Computed values

a learned potential (on structures that it relaxed and DFT didn't) run on NaGaS2 (I4/mcm), ion: Na, by: vacancy, directions: 1 finished: Em(V_Na) along the lowest-barrier path (MLIP) = 0.01 eV
a learned potential (on structures that it relaxed and DFT didn't) run on NaBBr4 (I-42m, No. 121), ion: Na, by: vacancy, directions: 1 finished: Em(V_Na) along the lowest-barrier path (MLIP) = 0.33 eV